DFT results

r2SCAN ΔSCF on r2SCAN+rVV10 geometries run on OH-terminated amorphous Ta2O5 (4.7 OH nm⁻²), surface Ta atom (bonded to 5 O, and to Cl of the adsorbate; 1.9 Å below the adsorbate-free surface's top heavy atom) beside intact adsorbed HfCl4, coverage 0.79 × 10¹⁴ cm⁻² (remark: its lab check passed, but had no case like this; one small patch, and a learned potential made the glass; the surface is metastable, as it has a lower form; less sure for a transition metal in a compound) finished: Ta 4f7/2 chemical shift referenced to the substrate's own Ta 4f7/2 line = -0.04 eV, initial-state component of the Ta 4f7/2 binding energy shift with respect to the substrate line = -0.15 eV, Ta 4f7/2 core-level shift from the substrate line (final-state part only) = 0.11 eV
PBEsol ΔSCF on r2SCAN+rVV10 geometries run on bare cubic TaN(100), distorted, surface Ta atom (bonded to 5 N, and to Cl of the adsorbate; 0.7 Å below the adsorbate-free surface's top heavy atom; one of 2 alike) beside intact adsorbed TiCl4, coverage 0.65 per nm² (remark: its lab check passed, but had no case like this; the thin slab distorts; the surface is metastable, as it has a lower form; the slab is probably too thin, so it may be 0.4 eV off) finished: Ta 4f7/2 chemical shift referenced to the substrate's own Ta 4f7/2 line = 0.02 eV